First-principles data

crystal & symmetry & case & method & result \\
\hline
Ta7Pt & I4/mmm & -0.5% uniaxial strain along [100] & r2SCAN & softest optical mode frequency at q = 0 (negative if unstable) 101.1 cm^-1 \\
HfZrAg & No. 107 & - & PET-OMat-S (machine-learned potential) & softest optical mode frequency at q = 0 (negative if unstable) 104.6 cm^-1 \\
GaSb3Se4Te2 & R3m & +1.6% biaxial strain in the (0001) plane, other dimensions held & rVV10 & softest optical mode frequency at q = 0 (negative if unstable) -36.62 cm^-1 \\
Fe$_3$GaAl$_2$ & No. 123 & (001) plane strained biaxially by -1.2% & PBEsol & softest optical mode frequency at q = 0 (negative if unstable) 160.7 cm^-1 \\
La$_3$N$_2$ & No. 166 & - & HSE06+D3(BJ) & softest optical mode frequency at q = 0 (negative if unstable) 67.32 cm^-1 \\
CaMnF$_6$ & No. 148 & (0001) plane strained biaxially by +1% & SevenNet-l3i5 (machine-learned potential) & softest optical mode frequency at q = 0 (negative if unstable) 38.70 cm^-1 \\
W$_3$Mo$_3$SnGe & No. 146 & - & PBEsol & softest optical mode frequency at q = 0 (negative if unstable) 101.8 cm^-1; ρ$_{ab}$ (phonon-limited, 300 K) 17.84 μΩ·cm; c-axis electron-phonon resistivity at 300 K 17.81 μΩ·cm; electron-phonon coupling parameter 0.433; electron MFP at 300 K 6.206 nm \\
Na$_2$HgTe & No. 225 & - & PBEsol & softest optical mode frequency at q = 0 (negative if unstable) 48.65 cm^-1; signed birefringence (n$_ε$ − n$_ω$) 0.000 \\